Computed values

compound; space group; case; method; remark; defect formation enthalpy ΔH_f [eV]
RuRh₃; I4/mmm; neutral ruthenium on the rhodium site (site 1 of 2), Rh-rich case, periodic cell with 32 atoms; DFT (PBEsol); -; 0.0
Hf₃Zr₂CN₄; R3m; neutral missing nitrogen atom (site 2 of 4), relative to the pure elements, supercell of 30 atoms; r2SCAN meta-GGA; -; 3.5
Zr₈C₄O; P-4m2; neutral zirconium self-interstitial, relative to the pure elements, supercell of 26 atoms; DFT (PBEsol); -; 4.8
Y6RuRh5; Cmmm; neutral Ru-on-Y antisite (next to 6 Rh and 2 Ru), 36-atom cell, from the pure elements; r2SCAN meta-GGA; -; 3.6
ordered GaAs₀.₁₂₅Sb₀.₈₇₅; Amm2; neutral gallium self-interstitial, relative to the pure elements, supercell of 32 atoms; HSE06 hybrid DFT; doubtful: it includes the strain energy of another functional's geometry; 2.2
ordered In₀.₃₇₅Al₀.₆₂₅P; R3m; neutral aluminum self-interstitial, relative to the pure elements, supercell of 48 atoms; DFT-LDA; doubtful: it includes the strain energy of another functional's geometry; 2.7
Ba₃Mg₂Zn; P4/mmm; neutral barium on the magnesium site, relative to the pure elements, supercell of 24 atoms; HSE06 hybrid DFT; doubtful: it includes the strain energy of another functional's geometry; 0.7
Mo₂Rh₅Co; Amm2; neutral missing molybdenum atom (site 2 of 2), relative to the pure elements, supercell of 32 atoms; MACE-MPA-0 (machine-learned potential); -; 2.6
SrSc2O4; Fd-3m; neutral Sc vacancy, 56-atom cell, from the pure elements; DFT (PBEsol); -; 13.3
TaNbW2C3; R3m; neutral W vacancy (3-fold site), 28-atom cell, from the pure elements; r2SCAN+SOC; doubtful: it includes the strain energy of another functional's geometry; 1.9
GaNbO₄; I4₁md; neutral niobium on the gallium site, relative to the pure elements, supercell of 36 atoms; rSCAN; doubtful: it includes the strain energy of another functional's geometry; -1.5
Zr₂TiSn₂Se₁₀; P3m1; neutral titanium on the zirconium site (site 2 of 2), relative to the pure elements, supercell of 45 atoms; rVV10; -; 0.9
Cd₄AsSe₂I; I-42m; neutral missing cadmium atom, relative to the pure elements, supercell of 32 atoms; r2SCAN meta-GGA; -; 3.0
ReTe₂; -; neutral missing tellurium atom (site 1 of 4) in a sheet, Te-rich case, periodic cell with 36 atoms; HSE06 hybrid DFT; -; 3.2
ZrPtIn; F-43m; neutral missing indium atom, relative to the pure elements, supercell of 24 atoms; HSE06 hybrid DFT; doubtful: it includes the strain energy of another functional's geometry; 2.6
In₂AlN₂As; P3m1; neutral hydrogen interstitial, relative to the pure elements, supercell of 24 atoms; OFR2; doubtful: it includes the strain energy of another functional's geometry; 0.7
Pd₁₃Sn₂; P-1; neutral palladium on the tin site, Pd-rich case, periodic cell with 30 atoms; HSE06 hybrid DFT; doubtful: it includes the strain energy of another functional's geometry; -0.1
Tl₂Cu₂GeTe₄; Fmm2; neutral missing tellurium atom (site 2 of 2), relative to the pure elements, supercell of 36 atoms; DFT (PBEsol); -; 1.3
ordered Hf₀.₈Ti₀.₂S₂; P-3m1; neutral missing hafnium atom (site 1 of 2), relative to the pure elements, supercell of 45 atoms; MACE-MPA-0+D3(BJ) (machine-learned potential); -; 6.9
Ca4ZnAl; P4/mmm; neutral Zn vacancy, 24-atom cell, from the pure elements; r2SCAN meta-GGA; -; 1.1
ordered Sn₀.₃₇₅Si₀.₁₂₅Ge₀.₅; Amm2; neutral missing germanium atom (site 3 of 3), relative to the pure elements, supercell of 32 atoms; HSE06 hybrid DFT; doubtful: it includes the strain energy of another functional's geometry; 2.1
Ru₂Rh₃CoAl₆; I4/mmm; neutral ruthenium on the rhodium site (site 2 of 2), relative to the pure elements, supercell of 24 atoms; LAK; doubtful: it includes the strain energy of another functional's geometry; 0.6
ordered Ga₀.₂₅Al₀.₇₅As; I-42m; neutral missing arsenic atom, relative to the pure elements, supercell of 32 atoms; AM05; doubtful: it includes the strain energy of another functional's geometry; 3.7
CdAt₃; C2; neutral missing astatine atom (site 2 of 4), Cd-rich case, periodic cell with 32 atoms; r2SCAN+D3(BJ); doubtful: it includes the strain energy of another functional's geometry; 0.7